LDA run on Mg5 P4 Sr1 (P3̄m1) finished: CBM effective mass = 0.47 m0
r2SCAN+D3(BJ) run on As3 Cd3 S1 Sc3 Se2 (Cm) finished: CBM effective mass = 0.23 m0
vdW-DF-cx run on CsRb2InCl4 (P2/m) finished: CBM effective mass = 0.70 m0
PBEsol run on Cu2HgCl3I (P1) finished: CBM effective mass = 0.22 m0
AM05 run on Ga4BP5 (I-4) finished: CBM effective mass = 0.31 m0
rVV10 run on Mo3 S2 Se1 Te3 (Cm) (remark: doubtful) finished: CBM effective mass = 0.63 m0
HSE06 run on C1 Si2 Sn1 (Fmm2) (remark: doubtful) finished: CBM effective mass = 0.19 m0
N12 run on Sc2InYN4 (P2/m) finished: CBM effective mass = 0.27 m0
PBEsol run on Au1 Cl1 Cs2 (P4/mmm) finished: CBM effective mass = 0.34 m0
r2SCAN+D4 run on Rb3KCu4O4 (Imm2) finished: CBM effective mass = 1.04 m0
PBEsol run on Al5 As4 Sb1 (I4̄) (remark: doubtful) finished: CBM effective mass = 0.31 m0
r²SCAN run on At4 Au1 In1 (I4̄) finished: CBM effective mass = 0.20 m0
r²SCAN run on As1 Bi3 Ca4 K4 (I4mm) finished: CBM effective mass = 0.21 m0
r²SCAN run on Cd2 Po1 Se1 (I4̄2d) finished: CBM effective mass = 0.03 m0
TASK run on Na3 O4 U1 (I4/mmm) finished: CBM effective mass = 2.62 m0
HSE12 run on Hf1 Mg2 O8 Sn1 Zn2 (C2/m) finished: CBM effective mass = 0.33 m0
HSE06 run on In1 S3 Sb1 (R3c) finished: CBM effective mass = 1.35 m0
optB88-vdW run on Ga2 O5 Sr1 Zn1 (C2) finished: CBM effective mass = 0.23 m0
PBEsol run on Ba1 Cu2 Te2 (P3̄m1) finished: CBM effective mass = 0.35 m0
mTASK run on Li1 Rh1 Si1 Ti1 (F4̄3m) finished: CBM effective mass = 0.68 m0
TASK run on Au2 Ba4 S8 Sr1 (I4/mmm) finished: CBM effective mass = 0.40 m0
rev-vdW-DF2 run on S5 Se1 Sn3 (R3) finished: CBM effective mass = 0.40 m0
LDA run on Hf2 K1 N3 (P3̄m1) finished: CBM effective mass = 0.53 m0
PBEsol run on Ag1 In5 S4 Se4 (P4̄2m) (remark: doubtful: the gap is so narrow that the bands may be inverted) finished: CBM effective mass = 0.10 m0
PBEsol run on Au1 Br1 Rb2 (Fm3̄m) finished: CBM effective mass = 0.46 m0
rMS-RPBEl run on Ga4 H4 S3 Te1 (P1) finished: CBM effective mass = 0.35 m0
SCAN+rVV10 run on Al1 Ge1 Na1 O4 (I4̄) finished: CBM effective mass = 0.44 m0
PBEsol run on Cs2 F6 Rb1 Rh1 (R3̄) finished: CBM effective mass = 1.91 m0
r2SCAN+D3(BJ)-ATM+SOC run on Cd3 Se2 Te3 Zn2 (Imm2) finished: CBM effective mass = 0.09 m0
LMBJ run on Cd6S5Se (C222) finished: CBM effective mass = 0.24 m0
HSE06 run on As1 Ba4 Bi1 O1 (I4mm) finished: CBM effective mass = 0.25 m0
LDA run on Zn3Ga3Si2TaO14 (P321) finished: CBM effective mass = 0.34 m0